First-principles data

LuNiAs [P63/mmc] by HSE06 hybrid DFT => theoretical band gap 0.00 eV